DFT results

With r2SCAN+rVV10, we obtain for SbMnSe5 (P21/m) a net spin moment of 0.46 μ_B/atom.

With MS-B86bl, we obtain for VHfS4 (I-4) (spins ferromagnetic) a net spin moment of 0.17 μ_B/atom.

With AM05, we obtain for TiNiCo2 (P4/mmm) a net spin moment of 0.41 μ_B/atom.

Experimentally, LaCoO3 (perovskite, pseudocubic) has a saturation moment per atom of 0.7 μB (10 K, per Co, at 25 kOe in plane; epitaxial film, tensile-strained on SrTiO3/Si(100), SQUID magnetometry). With HSE06, we obtain for lanthanum cobalt oxide (LaCoO3) (P4/mbm) a net spin moment of 0.00 μ_B/atom.

With TASK, we obtain for ScNiO3 (Pnma) (spins ferromagnetic) a net spin moment of 0.20 μ_B/atom.

With HSE03, we obtain for VTiO4 (Pmc21) ((001) biaxial strain, ε = +1.5%) a net spin moment of 0.17 μ_B/atom.

With PBEsol+SOC, we obtain for Co3Ga (Pm-3m) (-2% biaxial strain in the (001) plane) a net spin moment of 0.97 μ_B/atom.

With LDA, we obtain for TlOsCl6 (R-3m) a net spin moment of 0.00 μ_B/atom.